Computed values

Formula, Symmetry, Case, Theory, Remark, Result
bare bixbyite Sc2O3(111), -, "ligand transfer O* + SOCl2 → O-SOCl* + Cl*, which hands Cl to a top Sc atom (originally bonded to 5 O), 1.67 nm² cell", r2SCAN+rVV10, -, interatomic Cl-Sc distance in the activated complex (bond made by the reaction) 2.46 Å; interatomic S-O distance in the activated complex (bond made by the reaction) 1.65 Å; interatomic S-Cl distance in the activated complex (bond cleaved by the reaction) 2.78 Å; lower-bound estimate of the imaginary harmonic frequency at the transition state 207 cm-1
single Rh-for-Zr substitution 4.6 Å under the terminating Si plane of ZrSi₂(021), -, lattice constants c < a < b, r2SCAN+rVV10 on rescaled rev-vdW-DF2 geometries, the same calculation in rev-vdW-DF2 missed its lab check on pure metals, substitution energy of Rh for Zr relative to bulk Rh and bulk Zr 2.63 eV
a-SiO₂ (4.1 OH/nm²), -, "Sb atom (in C2H5OSb; bonded to O, and to 2 O of the surface) of the adsorbed product of the step O-H* + O-Sb(OEt)2* → (O)2Sb(OEt)* + EtOH (earlier: Sb(OEt)3 binds at O-H and loses OEt as EtOH), at a coverage of 0.69/nm²", HSE06 ΔSCF on r2SCAN+rVV10 geometries, "not checked against measurements; one small patch, and a learned potential made the glass; the surface is metastable, as it has a lower form; the product may have lower forms; less sure, as electrons probably drifted into a level that the hole pulls down", core-level Sb 3d5/2 binding-energy shift (relative to Sb bonded to 3 O in gaseous Sb(OEt)3) 0.52 eV
amorphous Si3N4 with 4.3 NH2 and 4.3 NH per nm², -, "etch step (*N)2SiF2 + HF(g) → (*N)SiF3 + *NH (HF breaking the Si-N back bond; once the site has reacted with 1 HF), at the Si that starts bonded to F at 1.59, F at 1.60, N at 1.72 and N at 1.73 Å, whose 1.72 Å bond breaks, 1.16 nm² cell", r2SCAN+rVV10, "this method missed its lab check on barriers; its edge-sharing tetrahedra may be unusually reactive; one patch of a glass that a learned potential made; one site of one small amorphous model; the surface is metastable, as it has a lower form", activation energy from the adsorbed state 1.38 eV; transition state energy E_TS referenced to the free reactants 0.55 eV; back-reaction barrier 1.62 eV
cubic Y₂O₃, #206, "defect pair of an aluminum-on-yttrium substitution and an aluminum-on-yttrium substitution, charge +1, spin 1/2, on the Y site with 6 O at a mean 2.28 Å and the Y site with 6 O at a mean 2.28 Å, about C1 symmetry, nucleus: Y with 6 O at 2.24 to 2.34 Å, 3.83 Å from the atom with the most spin", PBEsol on HSE06 geometries, "a lower, rearranged state exists", atomic spin population (Voronoi partitioning) -0.001 electrons
polar orthorhombic (Pca21) Hf0.5Zr0.5O2 with Sc on 12.5% of the cation sites and W on 6.25% of the cation sites, -, "stress-free, one quasi-random Hf13Zr13Sc4W2O64 cell, uniform polarization reversal with the polar and spacer layers swapping roles", r2SCAN+rVV10, not checked against measurements, end-point energy difference of the switching path (final minus initial) at fixed dopant arrangement -1.5 meV per formula unit; P_s along c (ΔP/2) 49.1 μC cm⁻²
cleavage of the Zn–S bond by aqueous OH⁻ in the Zn(OH)(H₂O)₂-SH cluster model of ZnS, -, hydrolysis in 1 M etchant with 3 extra explicit solvent waters, ωB97M-V/C-PCM//B3LYP-D4, "this method missed its lab check; the metal has fewer neighbors than in many solids, so may react far more easily than its film; the metal may hold too few waters; ωB97M-V's barriers on metals are below measured ones", Δ‡G at 25 °C (greatest increase from the reactants or any preceding local minimum) 65.8 kJ mol⁻¹; log10 of the per-bond transition state theory rate in s⁻¹ at 25 °C in 1 M etchant 1.3
CCF₃/Rh(100) adsorption system, -, -, rev-vdW-DF2, this method missed its lab check, "formation energy (gas-phase references: CH₄, HF, H₂) 2.67 eV"
Ta at the Σ = 5 (210)[001] symmetric tilt grain boundary in bcc W, -, "sitting substitutionally on W positions, solute excess counted as 1.11 solute atoms per nm²", r²SCAN, -, "nearest-neighbour Ta–W spacing (minimum) 2.78 Å; Bader charge on the tantalum solute 0.89 e; Δδ_n (normal expansion, relative to clean GB) 0.01 Å"
rhombohedral Sb₂Te₃, -, "rhenium-on-antimony substitution, atoms exchanged with reservoirs of the pure elements", r2SCAN+rVV10 with HSE06 band edges, an unsure finite-size correction; a lower state may be missing; not checked against measurements, midgap formation energy 1.70 eV; most stable charge state with the Fermi level at midgap 1 e
reaction NiCp(NO)* → Ni(Cp)* + NO* on Ni-terminated δ-Ni2Si(100) (axes b < a < c) precovered with 22.9 Ni per nm², -, simulation cell of 1.05 nm² in the surface plane, r2SCAN+rVV10//rev-vdW-DF2, "the same calculation in rev-vdW-DF2 missed its lab check on clean surfaces' barriers; the barrier may be too high, as the path starts above the reactants' lowest state; may include the slab's own magnetism; the program warned about an electronic state; only an estimate, as no saddle converged", "TS energy vs. gas-phase reactant -3.37 eV; transition-state energy relative to that on the clean surface, both referenced to the gas phase -0.77 eV"
H/Si₀.₅Ge₀.₅(001)-(2×1) (covered except at the reacting site), -, "band of the rock of GeH3 bonded to Si (mixed with the motion of the slab's own bonds; 4 modes per cell) at the reacting site after the step Ge2H6(g) → GeH3* + GeH3* (at the two atoms of one dimer (bare Si and bare Si)), lateral cell size 2.5 nm²", PBEsol, the product may have lower forms, intensity-weighted harmonic frequency ΣI_iω_i/ΣI_i 450 cm-1